## wurtzite Al0.67Sc0.33N(0001) thin-film capacitor with its top and bottom Mo(110) electrodes shorted together, 8 cation planes thick, ordered alloy with zigzag chains of the rarer cation, bcc Mo strained to fit the film, abrupt single-domain model, polarized from bottom to top, with one N moved from the film's outermost layer into the electrode at the bottom interface, one per 83 Å², neutral cell, planes counted from the interface that the polarization points away from
r²SCAN+rVV10 results
remark: not checked against measurements
average cation charge from Bader analysis in cation layer 7: 2.22 e
average cation charge from Bader analysis in cation layer 8: 2.04 e